Calculated properties

a freestanding HfO2 membrane with (001) faces and 3 cation layers, derived from the polar oIII polymorph (Pca2_1) (P ∥ c, 1×2 cell, 1 O²⁻ moved (P− face → P+ face) per 52 Å²) was studied in PBEsol on r2SCAN+rVV10 geometries (remark: not checked against measurements; the bare film is only metastable; it may have no barrier to the lower form; only metastable), where its total-energy difference from the pristine slab per charge pair introduced at the surfaces (negative = stabilizing) equals -2.163 eV.